DFT results

## quartz (SiO2) (P3221), defect pair of Sn incorporated on the Si sublattice and H in an interstitial position, charge 0, spin 1/2, about C1 symmetry, nucleus: O with 2 Si at 1.62 Å, 3.4 Å from the atom with the most spin
PBEsol on HSE06 geometries results
¹⁷O isotropic hyperfine coupling constant: -7.36 MHz
¹⁷O axial hyperfine parameter b with A∥ = a + 2b: -1.24 MHz
e²qQ/h for ¹⁷O: -5.06 MHz
N↑ − N↓ in the atom's Voronoi cell: 0.019 electrons

## bixbyite In2O3 (Ia-3), Ge on In's site next to N on O's site, charge +3, spin 1/2, on the In site with 6 O at a mean 2.19 Å, about C1 symmetry, nucleus: O with 1 N at 1.35 Å and 2 In at 2.30 to 2.33 Å, 1.35 Å from the atom with the most spin
PBEsol on HSE06 geometries results
¹⁷O isotropic hyperfine coupling constant: -11.8 MHz
¹⁷O axial hyperfine parameter b with A∥ = a + 2b: -39.6 MHz
e²qQ/h for ¹⁷O: -10.5 MHz
N↑ − N↓ in the atom's Voronoi cell: 0.235 electrons

## InGaZnO4 (P2/m), defect pair of N incorporated on the O sublattice and a Zn-on-Ga antisite, Ga and Zn ordered in rows, charge +3, spin 1/2, on the O site with 1 Ga and 3 In at a mean 2.15 Å, about C1 symmetry, nucleus: O with 1 N at 1.35 Å and 3 Zn at 2.07 to 2.19 Å, 1.35 Å from the atom with the most spin
PBEsol on HSE06 geometries results
¹⁷O isotropic hyperfine coupling constant: -6.90 MHz
¹⁷O axial hyperfine parameter b with A∥ = a + 2b: -22.1 MHz
e²qQ/h for ¹⁷O: -10.4 MHz
N↑ − N↓ in the atom's Voronoi cell: 0.124 electrons

## α-Al2O3 (R-3c), vacancy of O next to a vacancy of O, charge -1, spin 1/2, about Ci symmetry, nucleus: O with 4 Al at 1.86 to 1.96 Å, 3.84 Å from the atom with the most spin, mean of 2 alike
DD-PBE0 on HSE06 geometries results
¹⁷O isotropic hyperfine coupling constant: -14.4 MHz
¹⁷O axial hyperfine parameter b with A∥ = a + 2b: -1.21 MHz
e²qQ/h for ¹⁷O: 2.41 MHz
N↑ − N↓ in the atom's Voronoi cell: 0.009 electrons